{"compound": "RuRhTe4", "space_group": "P21/c", "method": "r²SCAN", "elastic constant (C11) [GPa]": 227, "elastic constant (C12) [GPa]": 50.9, "elastic constant (C13) [GPa]": 51.7, "elastic constant (C22) [GPa]": 230, "elastic constant (C23) [GPa]": 50.6, "elastic constant (C33) [GPa]": 227}
{"compound": "Zn4Pd8Ca", "space_group": "I4/mmm", "method": "r²SCAN", "volume [Å³ per atom]": 15.5}
{"compound": "Ni4La3P4", "space_group": "Immm", "method": "r²SCAN", "electrons per atom (filled shells, La 5d)": 2.3, "electrons per atom (filled shells, La 4f)": 0.2, "band centre from the Fermi level (filled shells, La 4f) [eV]": -2.13, "electrons per atom (filled shells, Ni 3d)": 8.9, "band centre from the Fermi level (filled shells, Ni 3d) [eV]": -2.00, "electrons per atom (filled shells, P 3p)": 3.7}
{"compound": "FeMn2BaH8", "space_group": "P-3", "method": "HSE", "calculated least direct gap [eV]": 3.19}